Computed values

scalar-relativistic ωB97M-V gives the He–Sn pair (neutral atoms, isolated) (pair energy minus the sum of the isolated-atom energies, lowest state found) (remark: not checked against measurements) an interaction potential at an internuclear distance of 2.4 Å of 0.075 eV and an interaction potential at an internuclear distance of 2.6 Å of 0.022 eV.
HSE06 (partly with r2SCAN force constants) + T-matrix and Boltzmann transport gives Sn$_\text{Ga}$ in rhombohedral IGZO in R3m (ordered structure, charge state +1, phonon-carrier scattering neglected, defect concentration 1×10²⁰ cm⁻³, directionally averaged) (remark: the same calculation in r2SCAN missed its lab check on dopants that give free carriers; the defect's scattering is probably a little low; the real, disordered material conducts heat much less well; probably a little high, from the phonon mesh) a κ$_{L}$ reduction at 300 K of 6.3 % and a 1/κ$_{defective}$ − 1/κ$_{pristine}$ at 300 K of 2.7 m K/kW.
r2SCAN-D4//ωB97X-D3(BJ) gives the formation of TiF$_{3}$ and SiH$_{3}$F from TiF$_{4}$ and SiH$_{3}$ via gas-phase abstraction (remark: the same calculation in ωB97M-V missed its lab check on activation energies) an enthalpic barrier at 298 K from infinitely separated reactants along the doublet reaction path of 19.7 kJ mol⁻¹.
transition-state theory on HSE06-D3(BJ)//r2SCAN+rVV10 gives the reaction O-H* + Ru(tmm)(CO)3 → O-Ru(CO)3(tmm·H)* (Ru(tmm)(CO)3 = tricarbonyl(trimethylenemethane)ruthenium) at a full inhibitor layer of butanal (bound by butanal + H* → C4H9O*; 3.0 per nm²), less one molecule per cell, on hydroxylated m-ZrO$_{2}$($\bar{1}$11) with 4.5 bridging OH/nm² (cell footprint 1.33 nm², gas pressure set to 10 Pa) (remark: not checked against measurements; from a constrained structure, not a true saddle; the product can fall back, so it assumes a further step that takes 1 s; the true top may be higher; with estimated vibrations) a log10 of the net rate per site in s⁻¹ at 150 °C, ignoring competing reactions of -7.0, a log10 of the net rate per site in s⁻¹ at 250 °C, ignoring competing reactions of -8.2 and a log10 of the net rate per site in s⁻¹ at 350 °C, ignoring competing reactions of -9.0.
transition-state theory on ωB97M-V//r2SCAN+rVV10 (no better than guessing on published processes) gives the initial uptake of HfCl4 after the inhibitor butanal (100 Pa; a full layer wherever it stays) on amorphous Si$_{3}$N$_{4}$ with 4.3 NH$_{2}$/nm² and 4.3 NH/nm² vs amorphous SiO$_{2}$ with 4.1 OH/nm² (precursor supplied at 10 Pa) (remark: r2SCAN+rVV10 missed its lab check on sticking probabilities; first steps on ideal surfaces, not a film's selectivity; one patch of a glass that a learned potential made; the slab has a lower form; this approach missed its lab check on selectivity) a log10(R_Si$_{3}$N$_{4}$/R_SiO$_{2}$) for uptake at 150 °C of 0.0, a log10(R_Si$_{3}$N$_{4}$/R_SiO$_{2}$) for uptake at 250 °C of 0.0 and a log10(R_Si$_{3}$N$_{4}$/R_SiO$_{2}$) for uptake at 350 °C of 0.0.
r2SCAN+rVV10 gives the reaction Si-C + H2 → Si-H + H-C of one molecule with one Si-C bond in a-SiBCN (8 at.% H, Si$_{28}$B$_{24}$N$_{54}$C$_{8}$H$_{10}$ supercell) (product state for one representative 1.9 Å Si–C bond, attacked Si initially coordinated by 3 N and 1 C, leaving C by 2 B and 2 Si at 99°, 107° and 119° to that bond) (remark: the glass is a bond-switching model) a QTAIM charge of the attacked Si center of 3.00 e, a Bader charge on the leaving C atom of -2.07 e, a Bader effective charge of the attacking H atom from the molecule of -0.68 e and a transferred-H Bader charge of 0.06 e.
r2SCAN on HSE06 geometries predicts that interstitial W in monoclinic HfO2 in P21/c (charge +3, spin 1/2, about C1 symmetry, nucleus: O with 1 W at 2.08 Å and 3 Hf at 2.10 to 2.29 Å, 2.08 Å from the atom with the most spin) has an e²qQ/h for ¹⁷O of -3.36 MHz and a net spin within the atom's Voronoi cell of 0.035 electrons.
HSE06 on r2SCAN geometries (VASP) gives interstitial O at the (111) extrinsic stacking fault in cubic elemental silicon in Fd$\bar{3}$m (q = 0, with respect to the lowest-energy site in the bulk) (remark: not checked against measurements) an E$_{site}$ at d = 1.8 Å from the fault center (next to 2 Si) of -0.003 eV and an E$_{site}$ at d = 3.1 Å from the fault center (next to 2 Si) of -0.040 eV.
r2SCAN-D4//ωB97X-D3(BJ) predicts that gaseous PH2(NHMe) (name: (methylamino)phosphine) (remark: not checked against measurements) has a vertical ionization potential of 9.10 eV and an adiabatic ionization energy (AIE) of 7.96 eV.
rev-vdW-DF2//r2SCAN+rVV10 predicts that tetrakis(ethylmethylamido)hafnium adsorbed on a full inhibitor layer of 3-hexyne (bound by hexyne → C6H9* + ½ H2; 3.2 per nm²) on bare Ru(0001) (1.57 nm² cell) (remark: not checked against measurements) has an adsorption energy of the intact molecule, negative when bound of -0.70 eV.
B2GP-PLYP-D3(BJ)//ωB97X-D3(BJ) predicts that the gas-phase dissociative electron attachment e⁻ + MoPhF5 → MoPhF4⁻ + F (remark: not checked against measurements) has a thermodynamic threshold energy at 0 K of 0.27 eV.
r2SCAN on r2SCAN+rVV10 geometries predicts that an O atom (in a molecule with no bond to the surface; bonded to H and C; donating an H bond to O) of intact adsorbed CF3COOH on hydroxylated α-cristobalite SiO$_{2}$(101) (single silanols, 4.9 OH/nm²) (coverage 0.61 × 10¹⁴ cm⁻²) has a Q$_{Bader}$ of O (ground state) of -1.22 e, a Bader charge of O with the core hole (hole charge included) of -0.74 e and an adsorbate's uptake of Bader electrons in response to core ionisation (overstates the charge transfer) of 0.11.
r2SCAN+rVV10 predicts that Cu_S defect in a free-standing 2H-WS$_{2}$ monolayer (remark: a lower bound, as the guest's own compounds aren't counted; not checked against measurements) has an E$_{f}$ (q = 0, W-rich, μ_Cu = μ(fcc Cu)) of 2.85 eV and an E$_{f}$ (q = 0, S-rich, μ_Cu = μ(fcc Cu)) of 4.13 eV.
ωB97X-D3(BJ) predicts that the gas-phase abstraction Ir(EtCp)(chd) + H → Ir(cyclo[C(CHCH3)CHCHCHCH])(chd) + H2 (chd: 1,3-cyclohexadiene) has a Δ$_{r}$S(298 K, 1 bar) of 29.3 J/(mol K) and a ΔZPE of reaction of -11.7 kJ mol⁻¹.
PBE0-D3(BJ) gives the gas-phase reaction AlH(CH3)2 → AlH(CH3) + CH3 (remark: not checked against measurements) an enthalpy of reaction at 298 K of 331.9 kJ mol⁻¹ and a ΔS$_{rxn}$ (298 K, 1 bar) of 146 J/(mol K).
B2GP-PLYP-D3(BJ)//ωB97X-D3(BJ) predicts that gaseous ZnMe(CH2SiMe3) (name: methyl(trimethylsilylmethyl)zinc) has a vertical ionization potential of 8.88 eV.